With r²SCAN+rVV10, we obtain for the etch step F2(g) → 2 F (together on a further Si), with the surface's Ge-Si and Si-F parted, and Ge-F formed (the first reaction of F2 near the Ge-Si back bond of (*Si)GeF3; once the site has reacted with 2 F2) on Si0.5Ge0.5(100)-(2×1), with one F on each dimer atom (near the site: one Si atom starts bonded to Si at 2.35, Si at 2.37, Si at 2.37, Ge at 2.38 Å, 1.22 nm² cell) (remark: this method missed its lab check on barriers; another bond may react more easily; no saddle was found; one random arrangement of the alloy) an E$_{TS}$ − E$_{IS}$ of 0.00 eV. Calculations on a neutral Te atom on Ge's site in Ge(111):H (periodic surface cell, 1.25 nm²) with RPBE//r²SCAN+rVV10 (remark: r2SCAN+rVV10 missed its lab check; includes a rearrangement of the surface) yield a segregation energy from layer 8 to the first subsurface layer (negative if favourable) of -1.16 eV and an energy of segregation from the 8th to the 3rd atomic layer (negative when favoured) of -1.08 eV.